compound & space group & system & theory & remark & result \\
\hline
GeCl$_{2}$⁻ + OH channel of dissociative attachment to GeCl$_{2}$(OH) in the gas phase & - & - & CCSD(T)//ωB97X-D3(BJ) & not checked against measurements & thermodynamic threshold energy at 0 K 0.79 eV \\
isolated Cu adatom on W(110) with 25% Bi in the top layer & - & - & transition-state theory on RPBE with r²SCAN+rVV10's prefactor & not checked against measurements; the adatom is metastable, as it's lower once it enters or rearranges the surface; the added element's arrangement is assumed & site-to-site jump frequency per path along the easiest direction at 25 °C 10 s⁻¹; site-to-site jump frequency per path along the easiest direction at 100 °C 2400 s⁻¹; site-to-site jump frequency per path along the easiest direction at 250 °C 1.2e+06 s⁻¹; site-to-site jump frequency per path along the easiest direction at 400 °C 3.9e+07 s⁻¹ \\
adsorbate-free Mo(110) & - & C atom (in C4H10Al; bonded to 3 H and C; 3.9 Å above the adsorbate-free surface's top heavy atom) of reacted AlEt3 (split into C4H10Al (on Mo) and C2H5 (on Mo)), θ = 0.89 nm⁻² & r²SCAN ΔSCF on r²SCAN+rVV10 geometries & its lab check passed, but had no case like this; other products may be lower & E$_{B}$(C 1s) (E$_{F}$ = 0, calibrated to one experimental line) 284.47 eV \\
amorphous SiO$_{2}$ with a surface OH density of 4.1 nm⁻² & - & band of the Si-H stretch of SiH3 bonded to O (the higher in wavenumber of 2 such; 2 modes per cell) at the reacting site after the step O-H* + SiH3(NiPr2) → O-SiH3* + HNiPr2, 1.5 nm² supercell & r²SCAN+rVV10 & one small patch, and a learned potential made the glass; the product may have lower forms & mean bond length ⟨r⟩ of the stretching bonds 1.477 angstrom; Cartesian interatomic force constant along the bond 17.3 eV/Å² \\
InGaZnO4 & P2/m & Mg on Zn's site next to Sn on Ga's site, Ga and Zn ordered in rows, charge +1 & r2SCAN meta-GGA & - & Bader charge on a single O atom at 3.5 Å from the defect centre, the lower of 2 distinct values there -1.38 e; Bader charge on a single O atom at 3.5 Å from the defect centre, the higher of 2 distinct values there -1.29 e; Bader charge on a single Ga atom at 3.6 Å from the defect centre 1.92 e; Bader charge on a single Zn atom at 3.6 Å from the defect centre 1.33 e; average Bader charge of 2 Ga atoms 4.3 Å from the defect center 1.92 e \\
bare Ru(0001) & - & reaction HfCp(NMe2)3 → Hf(C5H5)(NMe2)2* + NMe2* (HfCp(NMe2)3 = (cyclopentadienyl)tris(dimethylamido)hafnium) at a full inhibitor layer of (dimethylamino)trimethylsilane (bound by SiMe3(NMe2) → SiC5H14N* + ½ H2; 1.9 per nm²), 1.57 nm² cell & r²SCAN+rVV10 & not checked against measurements; from a constrained structure, not a true saddle; the inhibitors move aside, over an unknown barrier & E$_{TS}$ relative to the separated reactants 1.49 eV; activation barrier from the adsorbed state 1.74 eV; TS energy on the inhibited surface relative to that on the uninhibited surface, each at its best site 3.97 eV \\
zinc-blende Ge$_{0.5}$Si$_{0.5}$ & - & Be$_\text{Si}$ defect, modeled as ordered, q = -2 defects at 1E20/cm³, no phonon scattering by electrons or holes & r²SCAN + T-matrix and Boltzmann transport & this method missed its lab check on dopants that give free carriers; the change in the bonds probably reaches beyond the atoms calculated; the real, disordered material conducts heat much less well & mean phonon-defect scattering rate τ⁻¹ at 0.5 THz from the mass perturbation V$_{M}$ alone 0.00066 ns⁻¹; mean phonon-defect scattering rate τ⁻¹ at 1 THz from the mass perturbation V$_{M}$ alone 0.011 ns⁻¹; mean phonon-defect scattering rate τ⁻¹ at 1.5 THz from the mass perturbation V$_{M}$ alone 0.059 ns⁻¹; mean phonon-defect scattering rate τ⁻¹ at 2 THz from the mass perturbation V$_{M}$ alone 0.22 ns⁻¹; mean phonon-defect scattering rate τ⁻¹ at 3 THz from the mass perturbation V$_{M}$ alone 2.4 ns⁻¹; mean phonon-defect scattering rate τ⁻¹ at 4 THz from the mass perturbation V$_{M}$ alone 4.1 ns⁻¹ \\
SiF$_{2}$CH$_{3}$* decomposition to CH$_{3}$* + SiF$_{2}$* on an Si-terminated PtSi(011) slab with axes labelled so that b < a < c & - & - & harmonic transition-state theory on RPBE//rev-vdW-DF2 & - & log10(k$_{f}$/s⁻¹) at 200 °C -3.4; log10(k$_{f}$/s⁻¹) at 300 °C -0.7; log10(k$_{f}$/s⁻¹) at 400 °C 1.3; log10 of the reverse rate coefficient in s⁻¹ per surface site at 300 °C, for unit coverages of the reacting species -1.6 \\